First-principles data

1. corundum (Al2O3), nearest-neighbor Cl_O–Ca_Al pair, charge +1, spin 1/2, about C1 symmetry, nucleus: Cl with 3 Al at 2.13 to 2.24 Å and 1 Ca at 2.51 Å, part of the defect, 6.03 Å from the atom with the most spin: HSE (remark: the isotropic part lacks core polarization; in a test radical the isotropic part was over 25% off the all-electron value) ³⁵Cl principal hyperfine coupling constant of smallest magnitude -0.01 MHz, ³⁵Cl principal hyperfine coupling constant of intermediate magnitude -0.04 MHz, ³⁵Cl HFC tensor principal component (largest in magnitude) 1.57 MHz